Calculations on the (110) surface plane of monoclinic Na3BiO4 [P2/c] (8.5 Å slab) with LDA (remark: doubtful: it includes the strain energy of another functional's geometry) yield an E_surf of 1.35 J m-2.